La2IrGe3 (Fmmm), Pd-for-Ir substitution, substituted fraction x = 1/4 by HSE → near-Fermi-level density of states (DOS, window half-width ≈ 0.4 eV) 0.319 states/eV per atom